First-principles data

the gas-phase dissociation PS⁺ → P + S⁺ / ωB97M-V//ωB97X-D3(BJ) (remark: not checked against measurements; unsure, as CCSD(T) disagrees) / dissociation energy at 0 K 7.16 eV
gas-phase dissociation MoEtCl4⁻ → MoCl4⁻ + C2H5 / ωB97M-V//ωB97X-D3(BJ) (remark: not checked against measurements) / dissociation energy at 0 K 1.75 eV
the gas-phase dissociation SiF3(OEt)⁻ → SiF2(OEt)⁻ + F / ωB97M-V//ωB97X-D3(BJ) (remark: not checked against measurements; the ion is at best metastable; a dipole-bound anion wouldn't show in this basis) / dissociation energy at 0 K 4.10 eV
gas-phase dissociation AlCl2(dmp)⁻ → AlCl2 + dmp⁻, dmp: 3-dimethylaminopropyl / ωB97M-V//ωB97X-D3(BJ) (remark: not checked against measurements; the ion is at best metastable; a dipole-bound anion wouldn't show in this basis) / dissociation energy at 0 K 4.15 eV
the gas-phase dissociation MoOF2⁺ → MoOF⁺ + F / ωB97M-V//ωB97X-D3(BJ) (remark: not checked against measurements) / dissociation energy at 0 K 4.36 eV
the gas-phase dissociation SiCl3(OAc)⁺ → SiCl2(OAc) + Cl⁺ / ωB97M-V//ωB97X-D3(BJ) (remark: not checked against measurements) / dissociation energy at 0 K 7.63 eV
the gas-phase dissociation CHF=CH⁻ → C2HF + H⁻, parent molecule: 2-fluorovinyl radical / ωB97M-V//ωB97X-D3(BJ) (remark: not checked against measurements) / dissociation energy at 0 K 2.86 eV
gas-phase fragmentation of PbF<sub>2</sub>⁺ to F⁺ and neutral PbF / ωB97M-V//ωB97X-D3(BJ) (remark: not checked against measurements) / dissociation energy at 0 K 10.41 eV